Computed values

With r²SCAN + dilute-defect thermodynamics, we obtain for pentatitanium trisilicide (space group P6$_{3}$/mcm) (0.2 at% Si above stoichiometry) (remark: this method missed its lab check on diffusion in compounds) an effective activation energy at 300 °C of diffusion by the Ti vacancy, formation plus migration (in the basal plane) of 4.89 eV.
With PBEsol + dilute-defect thermodynamics, we obtain for TiSi2 (space group Cmcm) (0.2 at.% excess Si) (remark: the same calculation in r2SCAN missed its lab check on diffusion in compounds; a lower path may exist) an effective activation energy at 300 °C of diffusion by the Ti vacancy, formation plus migration (along b) of 6.83 eV, an effective activation energy at 300 °C of diffusion by the divacancy, formation plus migration (along b) of 4.75 eV and an effective activation energy at 300 °C of diffusion by the Ti interstitial, formation plus migration (along b) of 9.23 eV.